DFT results

PBE run on PbCdF4 (R-3m, no. 166), gallium dopant on a lead site (Ga_Pb), 14.3% Ga-doped finished: mean distance between the dopant and its 8 nearest neighbours = 2.360 Å, relative change in volume per atom = 1.472 %
r²SCAN run on antifluorite Li2Se, arsenic dopant on a selenium site (As_Se), 1 out of 16 (remark: doubtful) finished: mean distance between the dopant and its 8 nearest neighbours = 2.595 Å
PBEsol run on CsCl-type ScAl, tungsten dopant on a scandium site (W_Sc), 1 out of 16 finished: mean distance between the dopant and its 8 nearest neighbours = 2.820 Å, relative change in volume per atom = -1.133 %
r²SCAN run on MnP-type NiSi, aluminum dopant on a silicon site (Al_Si), 1 out of 16 finished: mean distance between the dopant and its 8 nearest neighbours = 2.473 Å, relative change in volume per atom = 0.431 %